Calculated properties

The reaction O-H* + O-AlH2(NEtMe2)* → (O)2AlH(NEtMe2)* + H2 (later ligand exchange; following O-H* + AlH3(NEtMe2) → O-AlH2(NEtMe2)* + H2; the grafted Al is bonded to one O and one OH of the surface) on hydroxylated α-Al2O3(0001) surface with 15.3 nm⁻² of bridging OH (cell area 1.37 nm²) was studied in HSE06-D3(BJ)//r²SCAN+rVV10, where its calculated gap of the thin slab with its surface states (before the step) equals 5.66 eV, its highest occupied level of the slab (before the step, relative to vacuum) equals -6.30 eV, its lowest unoccupied level of the slab (before the step, relative to vacuum) equals -0.63 eV and its calculated gap of the thin slab with its surface states (at the transition state) equals 5.12 eV.
O in-diffusion at Sc-terminated ScSi(010) (axes c < a < b, the most weakly bound atom of an adsorbed layer of 5.2 O atoms/nm² (3 per cell), with the others left on the surface, from its most stable site up to 2.15 Å deep to that 2.15 to 4.3 Å deep) was studied in rev-vdW-DF2 + harmonic transition-state theory (remark: not checked against measurements; rough, as the saddle is mainly a motion of other atoms; the saddle leads to a state with a displaced host atom), where its log10 of the rate constant in s⁻¹ (200 °C) equals 4.2, its log10 of the rate constant in s⁻¹ (300 °C) equals 5.8 and its log10 of the rate constant in s⁻¹ (400 °C) equals 6.9.
Interstitial Na diffusion in TaB2 [P6/mmm, No. 191] was studied in r²SCAN (remark: not checked against measurements; the ideal crystal is unstable in this method), where its migration barrier (within the (001) plane) equals 1.36 eV, its migration barrier (in all three dimensions) equals 1.96 eV, its solution energy at the highest saddle (against bulk Na) equals 12.95 eV, its energy of the true interstitial above the lowest form, where it takes a host atom's site equals 1.20 eV and its migration barrier as a true interstitial, never resting on a host atom's site equals 0.16 eV.
Within r²SCAN+rVV10, the reaction O-H* + Ti(C5Me5)(OMe)3 → O-Ti(OMe)3* + C5Me5H (first ligand exchange) on hydroxylated anatase TiO2(001) (4.7 terminal OH nm⁻²) (1.28 nm² supercell) is found to have a H-C distance at the transition state (a bond that the reaction forms) of 1.28 Å, a Ti-O distance at the transition state (a bond that the reaction forms) of 2.49 Å, a O-H distance at the transition state (a bond that the reaction breaks) of 1.37 Å, a Ti-C distance at the transition state (a bond that the reaction breaks, shortest of 5) of 2.47 Å, a Ti-C distance at the transition state (a bond that the reaction breaks, longest of 5) of 2.56 Å and a lower bound on the transition state's imaginary frequency of 540 cm-1.
An O atom (bonded to 3 In and 1 Zn at 2.04 to 2.24 Å) in amorphous In-Zn mixed oxide with a molar In-to-Zn ratio of 2:1 (no defects, quench #8) was studied in HSE06 on r²SCAN geometries (remark: such values missed their lab check; a learned potential made the glass), where its quadrupole coupling C_Q of ¹⁷O equals 1.46 MHz.
a Ga dangling bond back-bonded to three N atoms near the interface of SiO2 on the polar faces of Al0.25Ga0.75N (0.6 Å into the Al0.25Ga0.75N from interface 1, the metal face, (0001), of Al0.25Ga0.75N against SiO2, total charge 0, reaction: among the atoms of Ga• + H2O, a step that breaks Ga-O and O-H and forms Al-O, Ga-H, Ga-O and Ga-O) was studied in r²SCAN+rVV10 (remark: one path at one site in one model; may include a change elsewhere in the stack; the reactants have a lower arrangement; not checked against measurements), where its energy of the initial state relative to the neutral dangling bond alone and H2O in the gas equals -1.70 eV.
the reaction 2 WOF4(g) + B2H6(g) → W(s) + WO2F2(g) + 2 BF3(g) + 3 H2(g) was studied in CCSD(T) with measured sublimation enthalpies, where its reaction enthalpy at 298 K equals -4.22 eV.
The Cu-Si pair (CuGa–SiAs) in GaAs (defect charge of -1) was studied in r²SCAN, where its Bader charge of As (mean over 3 atoms 2.9 Å from the defect's centre) equals -0.60 e, its Bader charge of Ga (mean over 2 atoms 3.0 Å from the defect's centre) equals 0.49 e, its Bader charge of Ga (one atom 3.1 Å from the defect's centre) equals 0.49 e, its Bader charge of Ga (mean over 4 atoms 4.2 Å from the defect's centre) equals 0.66 e, its Bader charge of As (one atom 4.2 Å from the defect's centre) equals -0.67 e and its Bader charge of Ga (mean over 2 atoms 4.8 Å from the defect's centre) equals 0.65 e.
Within HSE06, Al on Ga's site next to interstitial F in InGaZnO4 [P2/m] (with its cations ordered, net spin 2 μB at charge +1 and 1 μB at charge 0) (remark: the same atoms are lower as another defect; such values missed their lab check) is found to have an effective phonon energy (charge +1, along the +1/0 configuration coordinate) of 23 meV, a relaxation energy (charge 0, from the geometry of charge +1) of 1.40 eV, a Huang Rhys factor (charge 0, from the geometry of charge +1) of 44 and an effective phonon energy (charge 0, along the +1/0 configuration coordinate) of 28 meV.
Within G0W0@ωB97X-D3(BJ)//ωB97X-D3(BJ), gaseous Li(OH) (name: hydroxolithium) is found to have a binding energy of occupied level 1 (counted from the highest, with levels of like energy grouped) of 9.1 eV.
P42/nmc tetragonal Hf0.5Zr0.5O2, Tm on 12.5% of cation sites, compensating O vacancies on 3.12% of O sites (0 GPa, Hf14Zr14Tm4O62 quasirandom supercell, single configuration) was studied in HSE06 on r²SCAN+rVV10 geometries (remark: not checked against measurements; 4f levels left out), where its calculated band gap (counting any defect levels) equals 5.59 eV.
Within DD-r²SCAN, the Be-vacancy pair (BeB–VB) in zinc blende BAs (lowest-energy structure taken separately for each charge) (remark: the spin is unsure; not checked against measurements) is found to have a relaxation volume (charge 0) of 3.8 Å³, a slope of the formation energy with tensile biaxial strain in the (001) plane (charge 0, minimum over orientations) of -126 meV/%, a slope of the formation energy with tensile biaxial strain in the (001) plane (charge 0, maximum over orientations) of 95 meV/%, a slope of the formation energy with tensile strain under uniaxial stress along [110] (charge 0, minimum over orientations) of -69 meV/% and a slope of the formation energy with tensile strain under uniaxial stress along [110] (charge 0, maximum over orientations) of 107 meV/%.
C on Si's site near the interface of nitrided SiO2 on the polar faces of 4H-SiC (0.9 Å into the amorphous SiO2 from interface 2, the C face, (000-1), of 4H-SiC against nitrided SiO2, at a site bonded to 1 C + 3 O, Fermi level at the VBM of 4H-SiC, against graphite and Si) was studied in r²SCAN (remark: one site in one model; includes a wider rearrangement of the stack; its depth differs with its charge; not checked against measurements), where its formation energy (charge -2) equals 11.04 eV.
Within PBEsol + non-self-consistent spin-orbit coupling on rescaled r²SCAN geometries, a freestanding 0.76-nm-thick (111)-oriented thin film of OsSi [Pm-3m, No. 221] (9 atomic layers thick, Si-terminated top and bottom, current in the [1-21] direction at 300 K) (remark: not checked against measurements) is found to have a ballistic conductance per width (Fermi level shifted by -0.2 eV) of 7.15 G₀/nm, a ballistic conductance per width (Fermi level shifted by -0.1 eV) of 6.75 G₀/nm, a ballistic conductance per width (Fermi level shifted by +0.1 eV) of 4.90 G₀/nm and a ballistic conductance per width (Fermi level shifted by +0.2 eV) of 4.28 G₀/nm.
An In atom (neighbours O at 2.13, 2.19, 2.19, 2.22 and 2.23 Å; H at 1.97 Å; nearest metal Zn at 2.96 Å; 1.97 Å from the defect) at an O vacancy holding one H (charge +1; as H on metal; the missing O was bonded to 4 In; nearest metals In at 2.1 Å, In at 2.2 Å, In at 2.4 Å, In at 2.7 Å and Zn at 3.0 Å) in amorphous In-Ga-Zn oxide (In:Ga:Zn = 2:1:3) was studied in r²SCAN ΔSCF (remark: not checked against measurements; a learned potential made the glass; without the cell's charged background, about 0.2 eV higher per unit of positive charge), where its core-level In 3d binding-energy shift (relative to its element's mean in the defect-free film) equals -0.24 eV.
Nb5B6 [Cmmm, No. 65] (top surface (100), transport along [001], monocrystalline, completely diffuse boundary scattering, cell chosen with a < b) was studied in r²SCAN + a Boltzmann size-effect model (remark: not checked against measurements; its bulk resistivity comes from a calculation that missed its lab check), where its square-wire resistivity at 295 K (5 nm wide) equals 43.4 μΩ cm, its square-wire resistivity at 295 K (10 nm wide) equals 28.5 μΩ cm and its square-wire resistivity at 295 K (20 nm wide) equals 20.8 μΩ cm.
The reaction O-SiH(NMe2)2* + OH → O-SiH(NMe2)(OH)* + NMe2 (ligand's substitution by a radical; following O-H* + SiH(NMe2)3 → O-SiH(NMe2)2* + HNMe2; the grafted Si is bonded to one O of the surface) on α-cristobalite SiO2(101) with 4.9 single silanols per nm² (1.63 nm² cell) was studied in RPBE//r²SCAN+rVV10 (remark: not checked against measurements; a higher saddle may lie on the way; an electron probably moves, or a bond changes, on adsorption; the surface has already gained unpaired spins), where its activation barrier (from the adsorbed state) equals 0.24 eV.
Within optB88-vdW//rev-vdW-DF2, Si3H8* on Co–Si-terminated CoSi(100) with 1.9 preadsorbed Cp groups per nm² (supercell area of 1.56 nm²) (remark: the same calculation in rev-vdW-DF2 missed its lab check on clean surfaces; an adsorbate has partly split; an adsorbed state may be short-lived; it may split as it lands) is found to have an adsorption energy (negative if bound) of -2.81 eV.
O interstitial in amorphous In2O3 was studied in HSE06 (relaxed in HSE06) (remark: a learned potential made the glass; not checked against measurements, and a related check on crystals missed), where its standard deviation over sites of the effective correlation energy U equals 0.39 eV.
The reaction H(g) + SiH3* → SiH2* + H2(g) (abstraction by a radical) at a surface C atom on otherwise H-covered diamond(111) (a neighbouring C bears H, 0.88 nm² cell) was studied in r²SCAN+rVV10, where its zero-point correction to the activation barrier (from the adsorbed state) equals -0.02 eV, its zero-point correction to the transition-state energy (relative to the separated reactants) equals 0.01 eV, its zero-point correction to the adsorption energy before reaction equals 0.04 eV and its zero-point correction to the reaction energy (from the separated reactants to the separated products) equals 0.00 eV.
The Zn-vacancy pair (ZnAl–VN) in AlN (charge -1, spin 1/2, about Cs symmetry, nucleus: Zn with 3 N at 2.03 to 2.09 Å, part of the defect, 2.86 Å from the atom with the most spin) was studied in DD-PBE0 on HSE06 geometries, where its quadrupole coupling eQVzz/h of ⁶⁷Zn equals 12.1 MHz and its net spin on the atom (in its Voronoi cell) equals 0.083 electrons.
A Ga atom (bonded to 4 O; 2.12 Å from the defect) at an O vacancy (charge +2; the missing O was bonded to 2 Ga and 1 Zn; nearest metals Ga at 1.9 Å, Ga at 2.1 Å, Zn at 2.5 Å, Ga at 3.4 Å and Ga at 3.5 Å) in amorphous Ga-Zn oxide (Ga:Zn = 2:1) was studied in r²SCAN (remark: not checked against measurements; a learned potential made the glass; without the cell's charged background, about 0.2 eV higher per unit of positive charge; with the core hole its sign may differ), where its initial-state Ga 1s binding-energy shift (relative to its element's mean in the defect-free film) equals 1.01 eV and its initial-state Ga 1s binding-energy shift (relative to the same atom without the defect) equals 0.88 eV.
Within HSE06, Co on Ti's site in tetragonal SrTiO3 [I4/mcm] (charge +1, spin 1, about C1 symmetry, nucleus: O with 1 Ti at 1.88 Å, 1 Co at 1.99 Å and 3 Sr at 2.68 to 2.77 Å, 1.99 Å from the atom with the most spin) (remark: a lower, rearranged state exists; some of the distortion may be the host's own) is found to have an isotropic ¹⁷O hyperfine coupling a of -6.51 MHz, an axial ¹⁷O hyperfine coupling b (A∥ = a + 2b) of 0.53 MHz, a quadrupole coupling eQVzz/h of ¹⁷O of -4.82 MHz, a field-gradient asymmetry η of 0.03, a net spin on the atom (in its Voronoi cell) of -0.019 electrons and a net s spin on the atom (in its PAW sphere) of 0.001 electrons.
dissociation of adsorbed H2 into 2 adsorbed H on Rh(111) precovered with 1.9 hexafluoroacetylacetonate per nm² (1.57 nm² cell, hfac: hexafluoroacetylacetonate) was studied in RPBE//rev-vdW-DF2 (remark: the clean surface's cell may differ in width), where its energy of the transition state less that on the clean surface, both relative to the gas equals 0.21 eV.